First-principles data

| crystal | symmetry | case | functional | calculated VBM–CBM gap [eV] |
|---|---|---|---|---|
| Be2Ta | P6/mmm, #191 | with the lattice vectors of Be2Zr | MS-B86bl | 0.00 |